Computed values

According to r2SCAN+D3(BJ), MoF6 (R-3) (at the lattice parameters of ReF6) has a nearest-neighbor distance averaged over all atoms of 1.830 Å and an average distance from the Mo site to its 6 nearest neighbors of 1.830 Å.
At the r²SCAN level, Ge4Si7C (P3m1) (at the lattice parameters of Sn4Si7C) shows a nearest-neighbor distance averaged over all atoms of 2.412 Å and a mean first-shell distance at the Ge site of 2.476 Å.
According to r²SCAN, Pb2SnSiAs4 (I-4) (at the lattice parameters of Pb2SnSiP4) has a nearest-neighbor distance averaged over all atoms of 2.478 Å and an average distance from the As site to its 2 nearest neighbors of 2.428 Å.
According to HSE, AlAsO4 (Cmcm) (at the lattice parameters of AlNbO4) has a nearest-neighbor distance averaged over all atoms of 1.738 Å and an average distance from the As site to its 4 nearest neighbors of 1.724 Å.
According to GGA-PBEsol, Pr2O2Se (P-3m1) (on the lattice of Pr2O2S) has a nearest-neighbor distance averaged over all atoms of 2.427 Å and an average distance from the Se site to its 6 nearest neighbors of 2.943 Å.
According to r²SCAN, Cs2TcF6 (P-3m1) (+2.25% shear strain between [1-100] and [0001]) has a nearest-neighbor distance averaged over all atoms of 2.201 Å, a minimum first-shell distance around Tc of 1.945 Å and a longest Tc bond length in the first coordination shell of 1.946 Å.
According to r²SCAN, Bi2Sn3P6 (R3m) (at the lattice parameters of Bi2Sn3As6) has a nearest-neighbor distance averaged over all atoms of 2.728 Å and a mean first-shell distance at the P site of 2.831 Å.
At the r²SCAN level, Cd4Pb3S6Se (R3m) (on the lattice of Cd4Hg3S6Se) shows a nearest-neighbor distance averaged over all atoms of 2.551 Å and an average distance from the Pb site to its 4 nearest neighbors of 2.757 Å.
According to GGA-PBEsol, Mn3Si (P63/mmc) (at the lattice parameters of Mn3Ge) has a nearest-neighbor distance averaged over all atoms of 2.505 Å and an average distance from the Si site to its 12 nearest neighbors of 2.542 Å.
According to r²SCAN, Sr2Cu2ZrSe5 (C2/m) (under uniaxial strain of +3% in the [010] direction, other dimensions fixed) has a nearest-neighbor distance averaged over all atoms of 2.587 Å, a minimum first-shell distance around Cu of 2.409 Å and a longest Cu bond length in the first coordination shell of 2.468 Å.
At the GGA-PBEsol level, Cs3NbO2S2 (Imm2) (on the lattice of Cs3VO2S2) shows a nearest-neighbor distance averaged over all atoms of 2.408 Å and an average distance from the Nb site to its 2 nearest neighbors of 1.786 Å.
According to r²SCAN, hexagonal-diamond Ge (shear strain of +4.5% between the [0001] and [1-100] directions) has a nearest-neighbor distance averaged over all atoms of 2.441 Å, a minimum first-shell distance around Ge of 2.439 Å and a longest Ge bond length in the first coordination shell of 2.469 Å.
According to GGA-PBEsol, Co2In2Cu (R3m) (at the lattice parameters of Co2Ag2Cu) has a nearest-neighbor distance averaged over all atoms of 2.579 Å and an average distance from the In site to its 12 nearest neighbors of 2.682 Å.
At the r²SCAN level, YTe (P63/mmc) (at the lattice parameters of ScTe) shows a nearest-neighbor distance averaged over all atoms of 2.917 Å and an average distance from the Y site to its 6 nearest neighbors of 2.945 Å.
According to r²SCAN, Sc3Hf2TaCo6 (Cmmm) (on the lattice of Sc3Hf2TaIr6) has a nearest-neighbor distance averaged over all atoms of 2.730 Å and an average distance from the Co site to its 12 nearest neighbors of 2.903 Å.
According to HSE, TaO2 (I41/a) (shear strain of +1.5% between the [110] and [001] directions) has a nearest-neighbor distance averaged over all atoms of 1.974 Å, a minimum first-shell distance around Ta of 1.947 Å and a longest Ta bond length in the first coordination shell of 2.151 Å.
According to r²SCAN, LaInH6 (R-3m) (on the lattice of LaRhH6) has a nearest-neighbor distance averaged over all atoms of 1.934 Å and an average distance from the In site to its 6 nearest neighbors of 1.850 Å.
At the r²SCAN level, Ru7Al (Fm-3m) (shear strain of +2.25% between the [110] and [001] directions) shows a nearest-neighbor distance averaged over all atoms of 2.661 Å, a minimum first-shell distance around Ru of 2.661 Å and a longest Ru bond length in the first coordination shell of 2.703 Å.
At the r²SCAN level, Nb4W5Mo (P4/mmm) (under uniaxial strain of -2.4% in the [100] direction, other dimensions fixed) shows a nearest-neighbor distance averaged over all atoms of 2.754 Å, a minimum first-shell distance around W of 2.730 Å and a longest W bond length in the first coordination shell of 3.248 Å.
According to r2SCAN+rVV10, InSb4Se7 (P-3m1) (at the lattice parameters of InSb4Te7) has a nearest-neighbor distance averaged over all atoms of 2.876 Å and a mean first-shell distance at the Se site of 2.952 Å.
According to r²SCAN, Pd2AuAgSn4 (P-3m1) (+1.5% uniaxial strain along [0001], other dimensions held) has a nearest-neighbor distance averaged over all atoms of 2.776 Å, a minimum first-shell distance around Sn of 2.737 Å and a longest Sn bond length in the first coordination shell of 2.886 Å.
At the r²SCAN level, Hg5STe4 (Imm2) ((010) in-plane biaxial strain of +3%, no out-of-plane cell relaxation) shows a nearest-neighbor distance averaged over all atoms of 2.780 Å, a minimum first-shell distance around Hg of 2.621 Å and a longest Hg bond length in the first coordination shell of 2.919 Å.
According to r²SCAN, NbSe (P-6m2) (at the lattice parameters of NbS) has a nearest-neighbor distance averaged over all atoms of 2.524 Å and an average distance from the Se site to its 6 nearest neighbors of 2.524 Å.
According to GGA-PBEsol, CsRb3Cu2Sn2 (Pm) ((010) in-plane biaxial strain of +1%, no out-of-plane cell relaxation) has a nearest-neighbor distance averaged over all atoms of 3.084 Å, a minimum first-shell distance around Sn of 2.488 Å and a longest Sn bond length in the first coordination shell of 2.500 Å.
At the GGA-PBEsol level, Ca2CoPdZn (Imm2) (on the lattice of Ca2IrPdZn) shows a nearest-neighbor distance averaged over all atoms of 2.687 Å and an average distance from the Co site to its 10 nearest neighbors of 2.860 Å.
At the r²SCAN level, HfSiC2 (R3m) (under uniaxial strain of +2.25% in the [0001] direction, other dimensions fixed) shows a nearest-neighbor distance averaged over all atoms of 2.003 Å, a minimum first-shell distance around Si of 1.907 Å and a longest Si bond length in the first coordination shell of 2.004 Å.
According to GGA-PBEsol, Ru5Pt3 (C2/m) (at the lattice parameters of Fe5Pt3) has a nearest-neighbor distance averaged over all atoms of 2.619 Å and an average distance from the Ru site to its 12 nearest neighbors of 2.640 Å.
According to r²SCAN, BaPt3Cu2 (P6/mmm) (under uniaxial strain of +2.4% in the [0001] direction, other dimensions fixed) has a nearest-neighbor distance averaged over all atoms of 2.728 Å, a minimum first-shell distance around Ba of 3.185 Å and a longest Ba bond length in the first coordination shell of 3.468 Å.
According to r²SCAN, Cs2KInF6 (Fm-3m) (at the lattice parameters of Cs2KNiF6) has a nearest-neighbor distance averaged over all atoms of 2.308 Å and an average distance from the In site to its 6 nearest neighbors of 2.052 Å.
At the r2SCAN+D3(BJ) level, TiTaSTe3 (P3m1) (on the lattice of ZrTaSTe3) shows a nearest-neighbor distance averaged over all atoms of 2.689 Å and an average distance from the Ti site to its 6 nearest neighbors of 2.760 Å.
At the r²SCAN level, HgAl4As4Se (R3m) (at the lattice parameters of HgGa4As4Se) shows a nearest-neighbor distance averaged over all atoms of 2.455 Å and an average distance from the Al site to its 4 nearest neighbors of 2.462 Å.
At the r²SCAN level, Cr3W3Ge2 (R32) (on the lattice of V3Cr3Ge2) shows a nearest-neighbor distance averaged over all atoms of 2.369 Å and an average distance from the W site to its 14 nearest neighbors of 2.695 Å.